Calculated properties

* NaGeTaO<sub>5</sub> in #15: HSE06 computed minimum vertical gap between the valence and conduction bands 5.14 eV